Simulation summary

1. oxygen on Nb(110), after 2 L of O2 at 600 K: PET-MAD (a learned potential) adsorption energy of the last O atoms -5.87 eV, mean O adsorption energy -5.80 eV
2. oxygen on W(110), after 50 L of O2 at 350 K: the mean of r2SCAN and BEEF-vdW adsorption energy of the last O atoms -3.38 eV, mean O adsorption energy -3.88 eV
3. O$_{ads}$ on Rh(111) (O$_{2}$ dose 1.5 L, dosing temperature 200 K): the mean of r2SCAN and BEEF-vdW adsorption energy of the last O atoms -1.83 eV, mean O adsorption energy -1.87 eV
4. oxygen on a monolayer of Pt on Ir(111), after 1 L of O2 at 400 K: PET-MAD (a learned potential) adsorption energy of the last O atoms -1.02 eV, mean O adsorption energy -1.67 eV
5. surface oxygen on a monolayer Pd film on Au(111) after 1 × 10⁻⁶ Torr·s of O$_{2}$ at 600 K: PET-MAD (a learned potential) adsorption energy of the last O atoms -2.44 eV, mean O adsorption energy -2.40 eV
6. O$_{ads}$ on Mo(110) (O$_{2}$ dose 300 L, dosing temperature 200 K): PET-MAD (a learned potential) adsorption energy of the last O atoms -4.18 eV, mean O adsorption energy -4.63 eV
7. surface oxygen on a monolayer Pt film on Ru(0001) after 3 × 10⁻⁶ Torr·s of O$_{2}$ at 350 K: PET-MAD (a learned potential) adsorption energy of the last O atoms -0.785 eV, mean O adsorption energy -1.24 eV
8. O$_{ads}$ on Zr(0001) (O$_{2}$ dose 30 L, dosing temperature 300 K): r2SCAN (VASP) adsorption energy of the last O atoms -6.12 eV, mean O adsorption energy -6.20 eV
9. O$_{ads}$ on Ru(0001) (O$_{2}$ dose 1000 L, dosing temperature 250 K): BEEF-vdW (VASP) adsorption energy of the last O atoms -1.30 eV, mean O adsorption energy -2.14 eV
10. surface oxygen on a monolayer Rh film on Ir(111) after 10 × 10⁻⁶ Torr·s of O$_{2}$ at 450 K: r2SCAN (VASP) adsorption energy of the last O atoms -2.12 eV, mean O adsorption energy -2.15 eV
11. oxygen on Os(0001), after 1000 L of O2 at 350 K: BEEF-vdW (VASP) adsorption energy of the last O atoms -1.43 eV, mean O adsorption energy -1.98 eV